- Ga2Ti2O7 (space group No. 87), temperature: 300: Boltzmann equation in the hybrid HSE06 mean width of the phonons, as a share of their frequency, in HSE06 at 300 K 19.5 %
- CuPtO2 (space group No. 53), temperature: 300: Boltzmann equation in the hybrid HSE06 mean width of the phonons, as a share of their frequency, in HSE06 at 300 K 0.5 %, share of the lattice thermal conductivity that is tunnelling between modes at 300 K by the Boltzmann equation in HSE06 0.19 %